Computed values

Compound; Case; Theory; Remark; 8 eV total electron ionisation (EI) cross-section [Å²]; 10 eV total electron ionisation (EI) cross-section [Å²]; 12 eV total electron ionisation (EI) cross-section [Å²]; 15 eV total electron ionisation (EI) cross-section [Å²]; 20 eV total electron ionisation (EI) cross-section [Å²]; 30 eV total electron ionisation (EI) cross-section [Å²]
gaseous TiCpF; name: (cyclopentadienyl)fluorotitanium; binary-encounter-Bethe (BEB) theory on G0W0 levels//ωB97X-D3(BJ); not checked against measurements; 0.157; 0.619; 1.49; 3.11; 6.50; 11.5